First-principles data

[ωB97X-D3(BJ)] gaseous Mo(PH3)⁻, sextet, anion of: (phosphine)molybdenum (remark: the ion is at best metastable): Mo–P distance = 2.555 Å